First-principles data

Compound & System & Functional & Remark & Result \\
\hline
TiF4 adsorption complex on clean Cu(111) & coverage 1.14 per nm², intact & r²SCAN+rVV10 & - & E_def,surf 0.00 eV; E(adsorbate in adsorbed geometry) − E(relaxed free adsorbate) 0.04 eV; interaction energy of adsorbate and substrate frozen in their adsorbed geometries -0.43 eV; nonlocal vdW term of the adsorption energy -0.25 eV; ΔE_ZPE on adsorption 0.00 eV; highest normal-mode wavenumber of the adsorbate in the harmonic approximation 784 1/cm \\
surface reaction CHCH2OH_ads → CCH2OH_ads + H_ads on single-crystal Ru(0001) & - & optB88-vdW//rev-vdW-DF2 & the same calculation in rev-vdW-DF2 missed its lab check & activation energy from the adsorbed reactant 0.21 eV \\
Mg in place of Ti paired with a vacancy of O at the 180° domain wall on (100) in tetragonal PbTiO3 & with a and b clamped to SrTiO3, charge 0, defect at (0.5, 0.5, 0.5) and (0.5, 0.5, 0) of the non-polar parent's cell, one defect per 65 Å² of wall, wall moving held flat & r²SCAN on r²SCAN+rVV10 geometries & not checked against measurements; the defect partly reverses its neighbours & activation energy of the single wall step that crosses the defect, taken in the easier direction 0.180 eV; E_b (wall step through the defect, harder direction) 0.187 eV; largest overall uphill energy for the domain wall to get past the defect, easier of the two directions 0.443 eV; overall energy barrier for the domain wall to pass the defect, harder direction 0.639 eV \\
low-density a-InGaZnO4 (ρ = 5.53 g/cm³) & O atom (bonded to 1 Ga and 2 Zn; 3.08 Å from the defect) at an O vacancy (charge +2; the missing O was bonded to 1 In and 2 Ga; nearest metals In at 2.1 Å, Ga at 2.6 Å, Ga at 2.6 Å, In at 3.3 Å and Zn at 3.4 Å) & DFT (r2SCAN) & not checked against measurements; a learned potential made the glass; without the cell's charged background, about 0.2 eV higher per unit of positive charge; with the core hole its sign may differ & initial-state chemical shift of the O 1s binding energy from its mean in the defect-free film -0.05 eV; ΔE_B(O 1s, initial state) with respect to the same site in the defect-free cell 0.06 eV \\